DFT results

formula & symmetry & system & theory & remark & result \\
\hline
Mn6Ge2P & P-62m & (10-10) surface, 5.5 Å film & HSEsol & - & density of states N(E) averaged over approximately EF ± 0.2 eV 0.430 states/eV per atom; spin polarization P close to the Fermi level -48.79 %; max. atomic spin moment ms 4.072 μB \\
YNi₃AlTl & Imma & - & TM & doubtful: it includes the strain energy of another functional's geometry & mixing energy relative to YNi₃Al₂ and YNi₃Tl₂ in the Cmmm structure 12.03 meV atom⁻¹ \\
iridium monoboride (IrB) & P6₃/mmc & aluminum atom occupying a boron lattice site, substituted fraction x = 1/16 & vdW-DF3-opt1 & - & density of states N(E) averaged over approximately EF ± 0.4 eV 0.163 states/eV per atom \\
Sn₅Si₄Ge & Cm & - & SevenNet-0 (machine-learned potential) & - & cell volume per atom 27.6 Å³/atom \\
TiTaMo₃ & Fmm2 & (110) slab, 10.4 Å thick layer & PBEsol & - & workfunction 3.94 eV \\
In₅AlNP₅ & Cm & neutral indium monovacancy (site 1 of 5), periodic cell with 24 atoms & r2SCAN & - & mean radial displacement of the defect's first coordination shell (positive outward) 0.151 Å; maximum atomic displacement in the host lattice 0.482 Å \\
GaSnTe & C2/m & - & rVV10 & - & bulk elastic modulus 28 GPa \\
Ti₄Ru₅Ge & P4/mmm & - & PBEsol & without LO-TO splitting & highest optical phonon frequency at Γ 368 cm-1 \\
WPt2 & Immm & - & mTASK & - & density of states N(E) averaged over approximately EF ± 0.2 eV 0.505 states/eV per atom; Fermi velocity averaged over the Fermi surface 6.174 10⁵ m/s \\
L21 TiCu₂Al & - & gold atom occupying an aluminum lattice site, substituted fraction x = 1/8 & HSE06 & - & density of states N(E) averaged over approximately EF ± 0.4 eV 0.278 states/eV per atom \\
CaTi₂Ga₄ & I4/mmm & (100) slab, 3.4 Å thick layer & r2SCAN & doubtful & density of states N(E) averaged over approximately EF ± 0.2 eV 1.050 states/eV per atom \\
IrBiSb & P-1 & neutral Bi-on-Sb antisite, 36-atom cell, from the pure elements & HSE06 & - & E_form 0.69 eV \\
Cd₃ZnS₃Te & Cm & (010) slab, 8.3 Å thick layer & EV93 & - & electron affinity 3.32 eV \\
Ir₃Cu₄Al₃ & P2/m & - & vdW-DF-C09 & - & density of states N(E) averaged over approximately EF ± 0.2 eV 0.474 states/eV per atom \\
Ti5RhSb2 & I4/mcm & (101) surface, 4.6 Å film & r2SCAN & - & specific surface energy 1.46 J m-2 \\
VSn₂NbS₈ & P2/m & chlorine atom occupying a sulfur lattice site (site 2 of 4), substituted fraction x = 1/16 & LDA & - & density of states N(E) averaged over approximately EF ± 0.4 eV 0.363 states/eV per atom; spin polarization P close to the Fermi level 38.02 %; total spin moment per cell 4.256 μB; max. atomic spin moment ms 1.572 μB \\
cadmium telluride (CdTe) & Pbca & (001) slab, 8.0 Å thick layer & HSE06 & - & mean nearest-neighbor separation 2.755 Å; slab thickness d between the centres of the outermost atoms 6.279 Å; min. internuclear distance 2.731 Å \\
CrB-type LaGa & - & (100) slab, 6.7 Å thick layer & MS-PBEl & - & workfunction 3.02 eV \\
MgAu8Al2 & P-1 & neutral Mg interstitial, 33-atom cell & HSE12s & - & density of states N(E) averaged over approximately EF ± 0.4 eV 0.196 states/eV per atom \\
La2Ir3CuAl4 & C222 & neutral Cu-on-Al antisite (site 1 of 3), 30-atom cell & HSE06 & - & density of states N(E) averaged over approximately EF ± 0.4 eV 0.506 states/eV per atom \\
LaAuSi & P6₃/mmc & neutral interstitial lanthanum, 24-atom host supercell, chemical potentials taken from the elemental phases & HSE06 & doubtful: it includes the strain energy of another functional's geometry & E_form 2.48 eV \\
Pt2Ni8Ga & C2/m & - & MACE-MPA-0 (machine-learned potential) & - & cell volume per atom 12.1 Å³/atom \\
Hf₄S₂Se₅Te & Pm & arsenic atom occupying a selenium lattice site (site 4 of 5), substituted fraction x = 1/20 & BEEF-vdW & doubtful: it includes the strain energy of another functional's geometry & substitutional energy 2.09 eV \\
ZrP₂O₆F₂ & P3̄m1 & two-dimensional structure, 2-layer & HSEsol & - & E_vac − E_VBM 9.26 eV \\
Ir₂Ni₁₀Cu₃Au & Pmmm & - & PBEsol & doubtful & net magnetic moment μ 0.14 μB per atom \\
SrHN & Cmcm & (110) surface, 12.0 Å film & PBEsol & - & E_vac − E_VBM 2.89 eV \\
NbMoSn₄ & I4/mcm & lead atom occupying a tin lattice site, substituted fraction x = 1/16 & r2SCAN+SOC & - & density of states N(E) averaged over approximately EF ± 0.4 eV 0.570 states/eV per atom \\
Fe2Pt4Pd3 & C2/m & - & PBEsol & - & lattice parameter a 8.597 Å; lattice parameter b 3.858 Å; cell parameter along the c axis 8.135 Å; D_calc 15.71 g/cm^3; mean nearest-neighbor separation 2.689 Å; conventional-cell β 108.3 ° \\
Ti₂ZnAl₃ & P6₃/mmc & (101̄0) slab, 4.4 Å thick layer & r2SCAN & - & density of states N(E) averaged over approximately EF ± 0.2 eV 0.704 states/eV per atom \\
ScZrRuCo & F4̄3m & - & PET-OMat-S (machine-learned potential) & without LO-TO splitting & highest optical phonon frequency at Γ 250 cm-1 \\
cubic CaSiO3 perovskite & Pm-3m & Ba substituting for Ca, 1 in 8 & r2SCAN & - & theoretical widest gap in the density of states around EF 4.506 eV; theoretical highest occupied to lowest unoccupied eigenvalue gap 4.506 eV \\
Sn4SeS3 & Cm & - & rev-vdW-DF2 & - & median of the optical transition energies 2.504 eV; mixing energy relative to SnSe and SnS in the Cmcm structure 5.752 meV atom⁻¹ \\